Calculated properties

| Formula | Symmetry | Method | Polycrystalline shear wave velocity [km s⁻¹] | Debye temperature from elastic constants [K] |
|---|---|---|---|---|
| InBPAs | Pmm2, #25 | DFT-LDA | 2.875 | 363.7 |
| Ag4Ge2S4TeSe | Cm | PET-OMat-S (machine-learned potential) | 1.679 | 192.5 |
| ordered AlSb$_{0.25}$As$_{0.75}$ | Pm$\bar{3}$m, #221 | DFT-LDA | 2.054 | 258.7 |
| InCuMgTe$_2$S | Cm, #8 | MACE-MPA-0 (machine-learned potential) | 1.941 | 211.2 |
| Ga$_7$P$_5$As$_2$ | R3m, #160 | DFT (PBEsol) | 3.327 | 399.4 |
| Cu2MgSiS2Te2 | Fmm2 | HSE12+SOC | 2.387 | 279.2 |
| gallium orthotantalate | Cmmm, #65 | HISS | 3.839 | 577.9 |
| ordered Ge$_{0.7}$Si$_{0.3}$ | R3m, #160 | DFT (PBEsol) | 3.461 | 407.3 |